InPdNb4 (P2/m)
functional: r²SCAN
average DOS within approximately ±0.4 eV of the Fermi level: 0.655 states/eV per atom

Mo3SnS6Te2 (P3m1)
functional: r²SCAN+D3(BJ)
average DOS within approximately ±0.4 eV of the Fermi level: 0.103 states/eV per atom
C11: 180.4 GPa
C12: 48.25 GPa
C13: 11.18 GPa
C33: 50.21 GPa
C44: -5.77 GPa

La5ScIn2N2 (I4/mmm)
functional: r²SCAN
average DOS within approximately ±0.4 eV of the Fermi level: 0.504 states/eV per atom
max. Γ phonon freq. (computed cell): 400.2 cm-1

ZnAu (P4/nmm), lattice fixed to that of AuAl
functional: r²SCAN+SOC
average DOS within approximately ±0.4 eV of the Fermi level: 0.322 states/eV per atom